Simulation summary

| Crystal | System | Method | Remark | Minimum removal energy over the sites sampled, any ligands coming from the surface [eV] |
|---|---|---|---|---|
| F-adsorbed Al(100) (θ = 25.1 F/nm², initially adsorbate-free surface) | removal of one surface atom as Al(g), 1.27 nm² surface cell | RPBE//r2SCAN+rVV10 | not checked against measurements; a rebuilt layer, which a real surface needn't reach; an upper bound | 3.80 |
| Br-adsorbed Ag(100) (θ = 3.0 Br/nm², initially adsorbate-free surface) | removal of one surface atom as AgBr(g), 1.33 nm² surface cell | r2SCAN+rVV10 | not checked against measurements; an upper bound | 3.90 |
| Br-adsorbed Mo(110) (θ = 4.8 Br/nm², initially adsorbate-free surface) | removal of one surface atom as MoBr4(g), 0.84 nm² surface cell | rev-vdW-DF2//r2SCAN+rVV10 | not checked against measurements; an upper bound | 10.18 |
| Br-adsorbed Ru(0001) (θ = 5.3 Br/nm², initially adsorbate-free surface) | removal of one surface atom as Ru(g), 0.76 nm² surface cell | r2SCAN+rVV10 | not checked against measurements; an upper bound | 8.25 |
| H-passivated Si0.5Ge0.5(100)-2×1 (1 H/dimer atom) at an added O coverage of 19.6 atoms nm⁻² | removal of one surface atom as GeH(g), 1.23 nm² surface cell | r2SCAN+rVV10 | not checked against measurements; a rebuilt layer, which a real surface needn't reach; an upper bound; one random arrangement of the alloy | 2.48 |
| hydroxylated anatase TiO2(001) with 4.7 terminal OH/nm² after adsorption of 6.2 HCl/nm² | removal of one surface atom as H2O(g), 1.28 nm² surface cell | HSE06//r2SCAN+rVV10 | not checked against measurements; an upper bound | 0.49 |
| initially bare MgO(100), after replacing 11.4 O per nm² by 2 F each | removal of one surface atom as MgF2(g), 1.41 nm² surface cell | r2SCAN+rVV10 | not checked against measurements; a rebuilt layer, which a real surface needn't reach; an upper bound; the slab may be too thin | 5.80 |
| rearranged form of amorphous InGaZnO4 with OH, after adsorbing 1.7 HF per nm² | removal of one surface atom as H2O(g), 1.16 nm² cell | HSE06//r2SCAN+rVV10 | not checked against measurements; a rebuilt layer, which a real surface needn't reach; an upper bound; one patch of a glass that a learned potential made | 2.02 |